When CsTlCo2Cl8 (P-1) is calculated with r²SCAN+U+rVV10, the electron mass (at 23° from [11−1]) is 43 m_e.
When ThTe3 (Cmcm) is calculated with r²SCAN+rVV10, the electron mass (along a) is 0.11 m_e, the electron mass (along b) is 5.3 m_e and the electron mass (along c) is 6.0 m_e.
When Fr2AuBr7 (I4/mmm) is calculated with r²SCAN+rVV10, the electron mass (in the ab plane) is 0.26 m_e.
When NbSeS (R3m) is calculated with r²SCAN+rVV10, the electron mass (in the ab plane) is 2.4 m_e and the electron mass (along c) is 40 m_e.
We ran DFT (r2SCAN) on TlAgSrF6 (P4_2nm) and found that its electron mass (in the ab plane) is 0.66 m_e and its electron mass (along c) is 0.63 m_e.
When Sillén-type BaBiO2Br (Cmcm) is calculated with DFT (r2SCAN), the electron mass (along c) is 0.48 m_e, the electron mass (along a) is 0.88 m_e and the electron mass (along b) is 1.9 m_e.
When YPoI (Pmmn) is calculated with r²SCAN+rVV10, the electron mass (along b) is 0.42 m_e, the electron mass (along a) is 0.68 m_e and the electron mass (along c) is 1.2 m_e.
We ran r²SCAN+U on Ba7Ca2Mn3Cr2O20 (C2/m) and found that its electron mass (along b) is 3.9 m_e.
When LiBaAuSe2 (Cmme) is calculated with r²SCAN+rVV10, the electron mass (along a) is 0.22 m_e, the electron mass (along c) is 0.29 m_e and the electron mass (along b) is 0.85 m_e.
When Tl3Ac2PuS6 (C2/m) is calculated with r²SCAN+rVV10, the electron mass (along b) is 46 m_e.
We ran r²SCAN+rVV10 on C6H6KNaO7 (P-1) and found that its electron mass (at 15° from b) is 6.5 m_e, its electron mass (at 11° from the normal to the bc plane) is 18 m_e and its electron mass (at 12° from the normal to the ab plane) is 35 m_e.
We ran r²SCAN+rVV10 on BaAu2GeSe4 (I222) and found that its electron mass (along c) is 0.39 m_e, its electron mass (along a) is 0.47 m_e and its electron mass (along b) is 0.57 m_e.